{"formula": "Cd2TeS", "sg": "R3m", "xc": "DFT-HSE06", "theoretical E_gap [eV]": 0.88}
{"formula": "monoclinic CuF2", "sg": "P21/c, #14", "xc": "DFT-HSE06", "remark": "without scattering by spins", "lattice contribution to the a-axis thermal conductivity at 300 K (HSE06 + BTE) [W m⁻¹ K⁻¹]": 4.87, "lattice contribution to the thermal conductivity along b at 300 K (Boltzmann transport, HSE06 hybrid functional) [W m⁻¹ K⁻¹]": 5.97, "c-axis lattice thermal conductivity at 300 K from the Boltzmann transport equation with HSE06 [W m⁻¹ K⁻¹]": 10.45, "isotopically pure mean κ_L at 300 K (HSE06, BTE) [W m⁻¹ K⁻¹]": 6.39, "lattice thermal conductivity along the most conductive direction at 300 K from the Boltzmann transport equation with HSE06 [W m⁻¹ K⁻¹]": 10.45}
{"formula": "Sr2OTe", "sg": "P4/nmm", "xc": "HSEsol", "remark": "without LO-TO splitting", "highest optical phonon frequency at Γ [1/cm]": 374}
{"formula": "layered LiCoO2", "expt.": "density = 5.1 g/cm³ (α-NaFeO2 type, theoretical (X-ray) density)", "xc": "r2SCAN+U", "theoretical density [g/cc]": 5.10, "E_compound − E_competing phases [meV atom⁻¹]": -58}
{"formula": "Mn-Al compound MnAl3", "sg": "Pm-3m, #221", "case": "(111) surface plane", "xc": "DFT-r2SCAN", "surface formation energy [J m⁻²]": 0.97}
{"formula": "K2Th2S5", "sg": "Cmce", "xc": "r2SCAN+rVV10", "average volume per atom [Å³/atom]": 26.1}
{"formula": "(100)-oriented Be2PN3 surface", "sg": "Cmc21, #36", "xc": "DFT-r2SCAN", "surface formation energy [J m⁻²]": 1.66}
{"formula": "copper tantalum oxide CuTaO3", "sg": "R-3c, #167", "xc": "DFT-HSE06", "electronic contribution to the dielectric constant": 5.89, "lowest optical phonon frequency at Γ [1/cm]": 48, "highest phonon frequency at Γ with the non-analytical term correction [1/cm]": 893}